Calculated properties

Compound & Case & Theory & Remark & Result \\
\hline
SiF$_3$–CH$_3$ + F⁻(aq) (Si–C cleavage, low-k OSG cluster model) & plus 6 explicit H2O, etchant conc. 1 M, proceeding associatively & ωB97M-V/C-PCM//B3LYP-D4 & this method missed its lab check & Gibbs energy change ΔG for forming the prereaction complex from the separated reactants at 25 °C 29.2 kJ mol⁻¹; ΔG for forming the first intermediate, an adduct, from the separate reactants at 25 °C -8.0 kJ mol⁻¹; relative Gibbs energy of the adduct INT2 (25 °C, separated reactants as zero) 5.3 kJ mol⁻¹; G$_{rel}$(TS3) referenced to separated reactants, Si-C bond cleavage plus H transfer, 25 °C 114.7 kJ mol⁻¹; Gibbs free energy of the product complex relative to the separated reactants at 25 °C -111.9 kJ mol⁻¹ \\
low quartz (silicon(IV) oxide) & Ge$_{\mathrm{Si}}$–V$_{\mathrm{O}}$, μ$_{tot}$(q = 0) = 0 μB, μ$_{tot}$(q = -1) = 1 μB & HISS & the same atoms are lower as another defect; such values missed their lab check & vertical photoionization energy for electron emission from charge state -1 3.26 eV; vertical emission energy for recombination of a valence band hole with the defect in charge state -1 5.71 eV \\